Simulation summary

Crystal & Space group & System & Functional & Remark & Result \\
\hline
neighbouring Nb_W + C_S defect pair in a free-standing 2H-WS2 monolayer & - & - & r2SCAN+rVV10 & not checked against measurements & binding energy (positive if they attract) (between neutral defects) -0.04 eV \\
Sn on B's site beside O on N's site in free-standing monolayer h-BN & - & - & HSE06 hybrid DFT & depends on the cell's size; not checked against measurements & binding energy (positive if they attract) (between neutral defects) 5.29 eV \\
C_Te + V_Te pair on opposite faces of a free-standing 2H-MoTe2 monolayer & - & - & r2SCAN+rVV10 & not checked against measurements & binding energy (positive if they attract) (between neutral defects) 1.46 eV \\
MoSi2 & #139 & Si_Mo-V_Mo pair & DFT (PBEsol) & not checked against measurements; may not be converged with the cell's size & binding energy (positive if they attract) (Mo vacancy and Si on Mo's site) 0.34 eV \\